Simulation summary

We ran GGA-PBE on monoclinic Ta$_{2}$NbSbO$_{10}$ (Pm) and found that its density is 6.171 g/cc, its ⟨d$_{NN}$⟩ is 1.920 Å, its a is 3.893 Å, its lattice constant b is 3.877 Å, its c is 13.13 Å and its conventional-cell β is 90.04 deg.
When orthorhombic HfWSiC (Pmmm) is calculated with GGA-PBE, the density is 11.51 g/cc, the ⟨d$_{NN}$⟩ is 2.410 Å, the a is 3.342 Å, the lattice constant b is 3.472 Å, the c is 5.004 Å and the average of the 14 shortest interatomic distances from the C site is 2.896 Å.
We ran GGA-PBEsol on cubic intermetallic LuLaFe$_{4}$ (F$\bar{4}$3m) and found that its density is 9.600 g/cc, its ⟨d$_{NN}$⟩ is 2.679 Å, its a is 7.190 Å and its average of the 16 shortest interatomic distances from the La site is 3.015 Å.
We ran GGA-PBE on rhombohedral Sb$_{3}$GaAs$_{4}$ (R3m) and found that its density is 4.351 g/cc, its ⟨d$_{NN}$⟩ is 2.641 Å, its a is 3.945 Å and its average of the 4 shortest interatomic distances from the Sb site is 3.027 Å.